1. Ta2Mo2S5Se3 (space group Pm): LDA calculated E_gap 0.00 eV